Computed values

hexagonal ordered Si$_{0.5}$Ge$_{0.5}$ in P6$_{3}$mc, -4.5% biaxial strain in the (0001) plane by GFN1-xTB (tight binding) => mean atomic volume 21.7 Å³/atom
Mg2ZnS3 in P3m1 by PBE => ΔE$_{f}$ -1.20 eV/atom
MnCo4Ni3 in P-4m2 by LDA => magnetic moment 1.34 Bohr magnetons per atom
monoclinic Co3 Ta1 Ti2 in Cm, -2.4% uniaxial strain along [001] by r2SCAN => mean atomic volume 13.3 Å³/atom